According to HSE03, the (001) surface of KAuCl4 [P21/c] (18.1 Å film) (remark: doubtful: it includes the strain energy of another functional's geometry) has a surface energy of 0.09 J/m2. At the HISS level, SrLa₂Sn₂(100) [P4/mbm, #127] (slab thickness = 4.5 Å) (remark: doubtful: it includes the strain energy of another functional's geometry) shows a surface energy of 0.89 J/m2. At the MACE-MPA-0 (machine-learned potential) level, ZrTiGeSi₃(100) [C2, #5] (slab thickness = 6.5 Å) shows a surface energy of 1.55 J/m2. At the hybrid DFT (HSE06) level, the (010) surface of RuPSe [P21/c] (8.9 Å film) (remark: doubtful: it includes the strain energy of another functional's geometry) shows a surface energy of 1.31 J/m2. At the MS-B86bl level, RhNiCu₂(112̄0) [R3̄m, #166] (slab thickness = 7.7 Å) (remark: doubtful: it includes the strain energy of another functional's geometry) shows a surface energy of 1.98 J/m2. According to N12, Ti₅GaSb₂(101) [I4/mcm, #140] (slab thickness = 11.5 Å) (remark: doubtful: it includes the strain energy of another functional's geometry) has a surface energy of 1.86 J/m2. At the GAM level, TaMo₂CN₂(112̄0) [P6̄m2, #187] (slab thickness = 7.2 Å) (remark: doubtful: it includes the strain energy of another functional's geometry) shows a surface energy of 2.54 J/m2. According to hybrid DFT (HSE06), HfNbAg(100) [P4/nmm, #129] (slab thickness = 8.5 Å) (remark: doubtful: it includes the strain energy of another functional's geometry) has a surface energy of 1.95 J/m2. At the hybrid DFT (HSE06) level, NbFe₄B₂(100) [Cmmm, #65] (slab thickness = 6.7 Å) (remark: doubtful: it includes the strain energy of another functional's geometry) shows a surface energy of -1.02 J/m2. At the PET-MAD-S 1.6 (machine-learned potential) level, the (110) surface of Pb3Sn2S3Se2 [I4mm] (11.8 Å film) shows a surface energy of 0.10 J/m2. At the MACE-MPA-0 (machine-learned potential) level, the (100) surface of SrCrNiP2 [I-4m2] (3.8 Å film) shows a surface energy of 1.12 J/m2. According to r2SCAN+SOC, Ca₂PtP(010) [Amm2, #38] (slab thickness = 4.3 Å) (remark: doubtful: it includes the strain energy of another functional's geometry) has a surface energy of 0.84 J/m2. According to PET-OMat-S (machine-learned potential), Zr₂CrZn(110) [P4/mmm, #123] (slab thickness = 6.9 Å) has a surface energy of 1.61 J/m2. At the PET-OMat-S (machine-learned potential) level, Cd₃SSeTe(010) [Cc, #9] (slab thickness = 3.8 Å) shows a surface energy of 0.18 J/m2. According to hybrid DFT (HSE06), YZrBi(100) [I4/mmm, #139] (slab thickness = 6.4 Å) (remark: doubtful: it includes the strain energy of another functional's geometry) has a surface energy of 1.29 J/m2. According to r2SCAN+D3(BJ)-ATM, ScPdAu₄(010) [C2/m, #12] (slab thickness = 4.3 Å) has a surface energy of 1.40 J/m2. At the SOGGA level, Cs₂SrMnBr₆(101̄0) [P3̄m1, #164] (slab thickness = 6.7 Å) (remark: doubtful: it includes the strain energy of another functional's geometry) shows a surface energy of 0.07 J/m2. According to r2SCAN+rVV10, Cd₃S₂Te(112̄0) [P3m1, #156] (slab thickness = 8.5 Å) has a surface energy of 0.41 J/m2. At the PET-MAD-S 1.6 (machine-learned potential) level, the (101) surface of TaMoN [P4/nmm] (8.6 Å film) shows a surface energy of 3.36 J/m2. At the optB88-vdW level, LaSbO₄(001) [C2/c, #15] (slab thickness = 6.1 Å) (remark: doubtful: it includes the strain energy of another functional's geometry) shows a surface energy of 1.26 J/m2. At the DFT (r2SCAN) level, InAl₃As₃Sb(010) [Cm, #8] (slab thickness = 6.3 Å) shows a surface energy of 0.74 J/m2. At the DFT (PBEsol) level, HgGa₂Se₂(010) [C2/m, #12] (slab thickness = 5.6 Å) shows a surface energy of 0.53 J/m2. According to SevenNet-l3i5 (machine-learned potential), SrNi₄Sn₂(101) [I4/mcm, #140] (slab thickness = 13.7 Å) has a surface energy of 0.97 J/m2. At the WC level, Sc₄AgIn₂Ga(101̄0) [R3̄m, #166] (slab thickness = 7.0 Å) (remark: doubtful: it includes the strain energy of another functional's geometry) shows a surface energy of 1.42 J/m2. According to hybrid DFT (HSE06), CoPdAs₆(110) [C2/m, #12] (slab thickness = 8.9 Å) (remark: doubtful: it includes the strain energy of another functional's geometry) has a surface energy of 0.94 J/m2. According to vdW-DF3-opt1, LaYAl₂(110) [P4/mmm, #123] (slab thickness = 15.5 Å) (remark: doubtful: it includes the strain energy of another functional's geometry) has a surface energy of 1.17 J/m2. According to DFT (r2SCAN), AgNiO₂(001) [C2/c, #15] (slab thickness = 9.9 Å) has a surface energy of 0.67 J/m2. At the MS1 level, NbMo₂Pt(110) [Ama2, #40] (slab thickness = 10.2 Å) (remark: doubtful: it includes the strain energy of another functional's geometry) shows a surface energy of 2.73 J/m2. According to EAM (force field), TiMo₁₁(010) [Cmmm, #65] (slab thickness = 13.2 Å) has a surface energy of 2.19 J/m2. According to WC, RhPt₃(100) [I4/mmm, #139] (slab thickness = 9.7 Å) (remark: doubtful: it includes the strain energy of another functional's geometry) has a surface energy of 2.51 J/m2. According to DFT (r2SCAN), CaMg₅Cu₂(010) [Immm, #71] (slab thickness = 4.1 Å) has a surface energy of 0.83 J/m2. At the PET-OMat-S (machine-learned potential) level, Ba₂NiF₆(0001) [P3̄m1, #164] (slab thickness = 9.0 Å) shows a surface energy of 0.37 J/m2.